DFT results

Si2 Ti1 (space group Cmcm), stoichiometric crystal
functional: PBEsol + transition-state theory with r2SCAN vibrations
remark: the same calculation in r2SCAN missed its lab check on diffusion in compounds; leaves out a mechanism that could be faster; a lower path may exist
Arrhenius activation energy at 300 °C of the net-transport (not tracer) diffusivity of Ti (along b): 5.27 eV
log10 of the net-transport (not tracer) diffusivity of Ti in cm²/s at 100 °C (along b): -69.1
log10 of the net-transport (not tracer) diffusivity of Ti in cm²/s at 300 °C (along b): -44.3
log10 of the net-transport (not tracer) diffusivity of Ti in cm²/s at 400 °C (along b): -37.4

Al2 Ti1 (space group Cmmm), 0.2 at.% excess Ti, with the a axis shorter than b
functional: r2SCAN + transition-state theory with r2SCAN vibrations
remark: this method missed its lab check on diffusion in compounds; uses lower magnetic states in which it wasn't relaxed; a lower path may exist
Arrhenius activation energy at 300 °C of the net-transport (not tracer) diffusivity of Ti (along b): 3.27 eV
log10 of the net-transport (not tracer) diffusivity of Ti in cm²/s at 100 °C (along b): -47.6
log10 of the net-transport (not tracer) diffusivity of Ti in cm²/s at 300 °C (along b): -32.2
log10 of the net-transport (not tracer) diffusivity of Ti in cm²/s at 400 °C (along b): -27.9
prefactor of the net-transport (not tracer) diffusivity of Ti (along b): 0.0003 cm²/s
activation volume of the net-transport (not tracer) diffusivity of Ti (along b): 0.86 atomic volumes